Simulation summary

Calculations on a surface O atom (bonded to Si, and to Ru of the adsorbate; accepting an H bond from O; 0.5 Å below the adsorbate-free surface's top heavy atom) beside the adsorbed product of the step O-Ru(EtCp)* + O3 → O-Ru(EtCpO3)* (earlier: Ru(EtCp)(dmpd) binds at O-H and loses dmpd as Hdmpd; dmpd = 2,4-dimethylpentadienyl) on (101) face of alpha-cristobalite SiO₂ carrying 4.9 hydroxyls per square nanometre as single silanols (coverage 0.61 × 10¹⁴ cm⁻²) with HSE06 ΔSCF on r2SCAN+rVV10 geometries (remark: its lab check passed, but had no case like this; the product may have lower forms) yield an O 1s BE (vs. E_vac of the adsorbate-free surface, one-point calibration to experiment) of 536.03 eV and a XPS chemical shift of O 1s from the substrate component of -1.92 eV.

Calculations on a surface O atom (bonded to 2 Hf, and to Al of the adsorbate; 0.1 Å above the adsorbate-free surface's top heavy atom; one of 2 alike) beside reacted AlMe2(OiPr) (split into C4H10AlO (on Hf and O) and CH3 (on Hf)) on bare (001) surface of monoclinic HfO₂ (coverage 0.95 × 10¹⁴ cm⁻²) with PBEsol ΔSCF on r2SCAN+rVV10 geometries (remark: its lab check passed, but had no case like this; the surface is metastable, as it has a lower form; other products may be lower) yield an O 1s BE (vs. E_vac of the adsorbate-free surface, one-point calibration to experiment) of 536.21 eV and a XPS chemical shift of O 1s from the substrate component of 0.03 eV.

Calculations on a surface O atom (bonded to 3 Zr, and to Hf of the adsorbate; 1.3 Å below the adsorbate-free surface's top heavy atom) beside the adsorbed product of the step O-H* + O-HfCl3* → (O)2HfCl2* + HCl (earlier: HfCl4 binds at O-H and loses Cl as HCl) on hydroxylated monoclinic ZrO2(-111), with 4.5 bridging OH per nm² (coverage 0.75 per nm²) with HSE06 ΔSCF on r2SCAN+rVV10 geometries (remark: its lab check passed, but had no case like this; the product may have lower forms) yield an O 1s BE (vs. E_vac of the adsorbate-free surface, one-point calibration to experiment) of 534.20 eV and a XPS chemical shift of O 1s from the substrate component of -0.43 eV.

Calculations on an O atom (in C2H3O2; bonded to C, and to La of the surface; accepting an H bond from O; one of 2 alike) of reacted acetic acid (split into C2H3O2 (on La) and H (on O)) on (0001)-oriented hexagonal La₂O₃ with a hydroxylated surface carrying 10.0 OH sites per nm² (coverage 0.83 × 10¹⁴ cm⁻²) with PBEsol ΔSCF on r2SCAN+rVV10 geometries (remark: its lab check passed, but had no case like this; one of several forms of this termination; the surface is metastable, as it has a lower form; other products may be lower; a little less sure, as it converged slowly) yield an O 1s BE (vs. E_vac of the adsorbate-free surface, one-point calibration to experiment) of 535.43 eV.

With PBEsol ΔSCF on r2SCAN+rVV10 geometries, we obtain for a surface O atom (bonded to Si, and to Ga of the adsorbate; level with the adsorbate-free surface's top heavy atom) beside the adsorbed product of the step O-H* + GaMe3 → O-GaMe2* + CH4 on Si(100)-(2×1), with one OH and one H on each dimer, and every OH on the same side of the row (coverage 0.85 per nm²) (remark: its lab check passed, but had no case like this; the surface is metastable, as it has a lower form; the product may have lower forms) an O 1s BE (vs. E_vac of the adsorbate-free surface, one-point calibration to experiment) of 534.71 eV.

Calculations on a surface O atom (bonded to 2 H and Zn; donating 2 H bonds to O; 0.6 Å above the adsorbate-free surface's top heavy atom) beside reacted SiH4 (split into SiH3 (on O) and H (on Zn)) on hydroxylated (0001) surface of wurtzite ZnO with 5.6 bridging OH groups per nm² (coverage 0.92 × 10¹⁴ cm⁻²) with PBEsol ΔSCF on r2SCAN+rVV10 geometries (remark: its lab check passed, but had no case like this; the slab has an unscreened polarization field; the slab's own field lowers the top's lines by roughly 0.2 eV against the substrate's; other products may be lower) yield an O 1s BE (vs. E_vac of the adsorbate-free surface, one-point calibration to experiment) of 535.67 eV and a XPS chemical shift of O 1s from the substrate component of 2.15 eV.

Calculations on an O atom (bonded to H and C; donating an H bond to O) of intact adsorbed HCOOH on chlorinated rutile TiO2(110), with 2.6 terminal Cl and 2.6 bridging Cl per nm² (coverage 0.87 × 10¹⁴ cm⁻²) with PBEsol ΔSCF on r2SCAN+rVV10 geometries (remark: its lab check passed, but had no case like this) yield an O 1s BE (vs. E_vac of the adsorbate-free surface, one-point calibration to experiment) of 539.70 eV and a XPS chemical shift of O 1s from the substrate component of 3.17 eV.

With HSE06 ΔSCF on r2SCAN+rVV10 geometries, we obtain for an O atom (in Cl2HHfO; bonded to H and Hf, and to Ga of the surface; donating an H bond to O) of the adsorbed product of the step O-HfCl3* + H2O → O-HfCl2(OH)* + HCl (earlier: HfCl4 binds at O-H and loses Cl as HCl) on amorphous InGaZnO₄ bearing 6.9 OH groups per square nanometer (coverage 0.86 × 10¹⁴ cm⁻²) (remark: its lab check passed, but had no case like this; one small patch, and a learned potential made the glass; the surface is metastable, as it has a lower form; the product may have lower forms) an O 1s BE (vs. E_vac of the adsorbate-free surface, one-point calibration to experiment) of 535.86 eV and a XPS chemical shift of O 1s from the substrate component of 1.33 eV.

Calculations on an O atom (in a molecule with no bond to the surface; bonded to H and C; donating an H bond to O) of intact adsorbed tBuCOOH on surface-hydroxylated (0001) α-Al₂O₃ (areal density of bridging OH = 15.3 nm⁻²) (coverage 0.73 × 10¹⁴ cm⁻²) with r2SCAN ΔSCF on r2SCAN+rVV10 geometries yield an O 1s BE (vs. E_vac of the adsorbate-free surface, one-point calibration to experiment) of 537.37 eV, a XPS chemical shift of O 1s from the substrate component of 3.13 eV, an O 1s XPS shift due to initial-state effects, measured from the substrate's own peak of 2.47 eV and a final-state (screening) contribution to the O 1s binding energy shift from the substrate line of 0.66 eV.

With PBEsol ΔSCF on r2SCAN geometries, we obtain for an O atom (bonded to 1 Ti at 1.91 Å and 2 Zr at 2.01 to 2.13 Å; 2.5 Å from the defect's centre; 1.9 Å into the orthorhombic Hf0.5Zr0.5O2 from the electrode's outer plane that the polarization points away from) at interstitial O (1.5 Å into the orthorhombic Hf0.5Zr0.5O2 from the electrode's outer plane that the polarization points away from) in a stack of orthorhombic Hf0.5Zr0.5O2 between TiN(111) electrodes with 5.6 more O per nm² (remark: atoms' shifts narrowly missed their lab check; one small model of the interface; the oxide has a head-to-head domain wall; includes a wider rearrangement of the stack; atoms move off their sites; the oxide's binding energies are probably too high) an O 1s XPS peak position in binding energy (E_F = 0, calibrated to one measured peak) of 530.26 eV.

With PBEsol ΔSCF on r2SCAN+rVV10 geometries, we obtain for a surface O atom (bonded to H and 2 Ga; 0.1 Å below the adsorbate-free surface's top heavy atom) beside the adsorbed product of the step H2 → H* + H* (H2 dissociates at a bond to H) on β-Ga₂O₃ (010) surface without adsorbates (coverage 0.73 × 10¹⁴ cm⁻²) (remark: its lab check passed, but had no case like this; the surface is metastable, as it has a lower form; the product may have lower forms) an O 1s BE (vs. E_vac of the adsorbate-free surface, one-point calibration to experiment) of 538.12 eV and a XPS chemical shift of O 1s from the substrate component of 1.69 eV.

With PBEsol ΔSCF on r2SCAN+rVV10 geometries, we obtain for an O atom (bonded to H and O) of intact adsorbed H2O2 on bare InP(110) (coverage 0.68 per nm²) (remark: its lab check passed, but had no case like this; at best metastable, as a reacted form is lower; less sure, as electrons probably drifted into a level that the hole pulls down) an O 1s BE (vs. E_vac of the adsorbate-free surface, one-point calibration to experiment) of 537.65 eV.

Calculations on an O atom (in CO; bonded to C) of the adsorbed product of the step Ni(CO)4 → Ni(CO)3* + CO* on pristine Pt(111) (coverage 0.94 × 10¹⁴ cm⁻²) with PBEsol ΔSCF on r2SCAN+rVV10 geometries (remark: its lab check passed, but had no case like this; the program warned about the relaxation's electronic state; the product may have lower forms) yield a BE(O 1s) relative to the Fermi edge with single-line experimental calibration of 530.48 eV.

Calculations on an O atom (bonded to Ti of the surface; accepting an H bond from O) of reacted H2O2 (split into O (on Ti) and H2O (with no bond to the surface)) on NH-terminated TiN(111) (1 ML of NH on the sites of the next N layer) (coverage 1.08 × 10¹⁴ cm⁻²) with r2SCAN ΔSCF on r2SCAN+rVV10 geometries (remark: its lab check passed, but had no case like this; an idealized termination; other products may be lower) yield a BE(O 1s) relative to the Fermi edge with single-line experimental calibration of 529.37 eV.

Calculations on an O atom (bonded to 4 Hf at 2.09 to 2.69 Å; 2.5 Å from the defect's centre; 4.3 Å into the monoclinic HfO2(010) from the electrode's outer plane) at interstitial F (1.9 Å into the monoclinic HfO2(010) from the electrode's outer plane) in a stack of monoclinic-phase HfO₂(010) between two Pt(111) electrodes with PBEsol ΔSCF on r2SCAN geometries (remark: atoms' shifts narrowly missed their lab check; one small model of the interface; the oxide's binding energies are probably too high) yield an O 1s XPS peak position in binding energy (E_F = 0, calibrated to one measured peak) of 530.33 eV.